| Compound | Space group | Functional | Refractive index for 589 nm light polarised parallel to the a-axis | Refractive index along the b axis at 589 nm | Refractive index at 589 nm for light polarized along c |
|---|---|---|---|---|---|
| orthorhombic PbCdNiO4 | Imma, #74 | r2SCAN+U shifted to the HSE06 gap | 2.32 | 2.39 | 2.43 |